DFT results

the gas-phase protolysis AlF3 + CH3CH2OH → Al(CH3CH2O)F2 + HF
functional: collision-limit rate theory on ωB97M-V//ωB97X-D3(BJ)
remark: this method missed its lab check on rates; no saddle was found, and the real rate may be far lower; the pair may be trapped as a complex
log10 of an upper bound on the reaction probability per collision (100 °C, high-pressure limit): -5.7
log10 of an upper bound on the reaction probability per collision (200 °C, high-pressure limit): -4.6
log10 of an upper bound on the reaction probability per collision (300 °C, high-pressure limit): -3.8
log10 of an upper bound on the reaction probability per collision (400 °C, high-pressure limit): -3.3

the aqueous cleavage of the Si-N bond of Si(NH2)2(OH)-NHSiH3 (a cluster model of silicon nitride) by HF2⁻, 2 further explicit waters, etchant at 1 mol/L, associative path
functional: LC-ωPBE-D3(BJ)/SMD//B3LYP-D4
remark: this method missed its lab check
Gibbs energy of the reactant complex relative to the separated reactants (25 °C): 14.3 kJ/mol
Gibbs energy of the first transition state relative to the separated reactants (Si-F forms, 25 °C): 45.7 kJ/mol
Gibbs energy of the first intermediate relative to the separated reactants (adduct, 25 °C): -26.0 kJ/mol
Gibbs energy of the second transition state relative to the separated reactants (Si-F forms, 25 °C): 41.8 kJ/mol
Gibbs energy of the second intermediate relative to the separated reactants (adduct, 25 °C): 17.8 kJ/mol
Gibbs energy of the third transition state relative to the separated reactants (H transfer, 25 °C): 35.0 kJ/mol

substitutional Au on the Zr site in amorphous ZrB₂, mean over sites
functional: RPBE on r2SCAN geometries
remark: not checked against measurements; a learned potential made the glass
substitution energy (against bulk Au and bulk Zr): 2.74 eV

AlHF₂* → AlHF* + F* on Al/Ru-terminated RuAl(110)
functional: harmonic transition-state theory on rev-vdW-DF2
remark: this method missed its lab check on barriers
log10 of the forward rate constant in s⁻¹ (200 °C): 8.0
log10 of the forward rate constant in s⁻¹ (300 °C): 8.9
log10 of the forward rate constant in s⁻¹ (400 °C): 9.6
log10 of the backward rate constant in s⁻¹ (300 °C, per site at unit coverages): 12.6
log10 of the reaction probability per collision from the gas (300 °C): 0.0

niobium interstitial in amorphous InGaZnO₄, charge +5, mean over cells' lowest sites
functional: r2SCAN
remark: this method missed its lab check; a learned potential made the glass
distance from Nb to its nearest atom: 1.84 Å

the gas-phase protolysis NiCp2 + PH3 → Ni(PH2)Cp + CpH
functional: PBE0-D3(BJ)//ωB97X-D3(BJ)
remark: the same calculation in ωB97M-V missed its lab check on transition metals' reaction enthalpies
reaction enthalpy at 298 K: 108.5 kJ/mol

polar o-ZrO₂ co-doped on the cation sublattice with Zn (6.25%) and Mo (6.25%), stress-free, one quasi-random Zr28Zn2Mo2O64 cell, uniform polarization reversal with oxygen crossing the cation planes, through Pbcm
functional: HSE06 on r2SCAN+rVV10 geometries
remark: not checked against measurements
switching barrier: 139.0 meV per formula unit

step NiCl₂* + H* → NiCl* + HCl* on Ni₂Al₃(101̄1) with Al termination
functional: harmonic transition-state theory on RPBE//rev-vdW-DF2
remark: the saddle is only one stage's, and another may be higher; DFT didn't follow the whole path
log10 of the forward rate constant in s⁻¹ (200 °C, per site at unit coverages): -7.0
log10 of the forward rate constant in s⁻¹ (300 °C, per site at unit coverages): -3.3
log10 of the forward rate constant in s⁻¹ (400 °C, per site at unit coverages): -0.8
log10 of the backward rate constant in s⁻¹ (300 °C, per site at unit coverages): 11.8

θ-Al₂O₃, complex of Si incorporated on the Al sublattice and an O vacancy, charge 0, spin 1/2, on the Al site with 4 O at a mean 1.77 Å and the O site with 3 Al at a mean 1.79 Å, about C1 symmetry, nucleus: Al with 3 O at 1.81 to 1.87 Å and 1 Si at 2.45 Å, 2.99 Å from the atom with the most spin
functional: DD-PBE0 on HSE06 geometries
quadrupole coupling eQVzz/h of ²⁷Al: -7.41 MHz
net spin on the atom (in its Voronoi cell): 0.231 electrons

Ni(111) with 1.2 Cl per nm² on its terrace, etch step *Ni + *Cl → NiCl(g) (the Ni is an adatom, and takes Cl from the terrace), 0.83 nm² cell
functional: r2SCAN+rVV10
zero-point correction to the activation barrier: -0.01 eV

a 3-atom Sn cluster on bare β-Si3N4(0001), lowest form found, unreacted with the surface
functional: r2SCAN+rVV10
remark: this method missed its lab check; the surface is metastable, as it has a lower form
binding energy per atom against isolated adatoms (positive if bound): 0.41 eV
energy to detach one atom as an isolated adatom: 0.72 eV
binding energy per atom against free atoms (positive if bound): 4.41 eV

Si–O bond scission in SiF₃-OSi(OH)₃, a molecular model of SiO₂, via acidic hydrolysis with H₃O⁺ in water, 1 further explicit water, etchant at 1 mol/L, associative path
functional: r2SCAN-D4/SMD//B3LYP-D4
remark: this method missed its lab check; a lower path may exist; with so few waters the barrier may be far off
Gibbs energy barrier at 25 °C (largest rise from the reactants or any minimum reached first): 101.5 kJ/mol
log10 of the Eyring rate per bond in s⁻¹ (25 °C, 1 mol/L of etchant): -5.0